ordered Si<sub>0.25</sub>Ge<sub>0.75</sub> (P3m1), biaxial ε<sub>∥</sub> = +3%, (0001) plane | Tersoff (force field) | volume 23.0 Å³/atom
VWSSe<sub>3</sub> (P3m1) | PBE+D3(BJ) | lattice constant a 3.247 Å | lattice constant c 12.41 Å | density 7.384 g/cm³ | mean distance to the nearest neighbour 2.464 Å | shortest distance from S to its first shell of neighbours 2.417 Å | longest distance from S to its first shell of neighbours 2.417 Å
Nb<sub>2</sub>S<sub>5</sub> (I4/mmm) | GFN1-xTB (tight binding) | lowest optical phonon at the zone centre (negative if imaginary) -92.83 cm⁻¹
Ta<sub>4</sub>MnS<sub>8</sub> (P6<sub>3</sub>/mmc) | DFT (PBE) (remark: doubtful) | density of states within about 0.4 eV of the Fermi level 0.357 states/eV per atom | spin polarisation near the Fermi level 24.99 %
CdAl (R-3m) | WC | density of states within about 0.2 eV of the Fermi level 0.327 states/eV per atom
ordered Sn<sub>0.2</sub>Si<sub>0.8</sub>C (R3m), biaxial ε<sub>∥</sub> = -1.5%, (0001) plane | DFT (PBEsol) | strain normal to the (0001) plane 0.379 %
Mn<sub>6</sub>FeNi<sub>7</sub> (P4/mmm), biaxial ε<sub>∥</sub> = -3%, (001) plane | MEAM (force field) (remark: doubtful: it relaxed to a cell whose proportions differ from the given one's by over 8%) | volume 11.6 Å³/atom
wurtzite cadmium telluride (P6<sub>3</sub>mc) | AM05 | lowest optical phonon at the zone centre (negative if imaginary) 27.93 cm⁻¹